First-principles data

Pd2AsTe3 (space group No. 164) by GGA-PBEsol → ΔH_f -0.3 eV atom⁻¹